## Co2 Ni1 Ru1 Si8 (Pmm2, #25)
GFN1-xTB (tight binding) results
mean atomic volume: 14.6 A^3/atom

## Hf3 I4 P4 Zr1 (P3m1, #156)
HSEsol results
remark: doubtful: it includes the strain energy of another functional's geometry
mixing energy relative to ZrPI and HfPI in the P3m1 structure: -0.074 meV per atom

## Ga3AlAs3Sb (Cm), (010) surface, 8.2 Å film
HSE06@PBE results
calculated minimum vertical band gap: 1.890 eV

## ordered Sn0.5Si0.5O2 (I-4, #82)
LDA results
formation energy: -2.18 eV atom⁻¹